| crystal | space group | functional | elastic constant C44 [GPa] | Poisson's ratio (Hill average) | longitudinal speed of sound in a polycrystal [km/s] | transverse speed of sound in a polycrystal [km/s] | elastic Debye temperature [K] |
|---|---|---|---|---|---|---|---|
| MgScGaO4 | No. 160 | SevenNet-0 (machine-learned potential) | 64.80 | 0.321 | 7.437 | 3.817 | 562.4 |